[PBE+D3(BJ)] Hg₂Ga₂SSe₃, sheet, in the In₂Ga₂SSe₃ lattice: mean density of states in a window of roughly ±0.2 eV centred on E_F = 0.608 states/eV per atom